crystal; symmetry; case; functional; remark; initial-state Ge 2p core-level shift (CLS) in binding energy vs. pristine bulk, mean over 2 atoms 4.4 Å from the defect centre [eV]
zinc-blende SiGe; F-43m; interstitial B, an ordered alloy, charge -1; r²SCAN; "such values missed their lab check; one k-point can split like atoms by about 0.3 eV"; -0.34